Na32PdO15 in Im-3m; r2SCAN meta-GGA; density 2.59 g/cm³; energy above competing phases 41 meV/atom; cohesive energy 2.93 eV/atom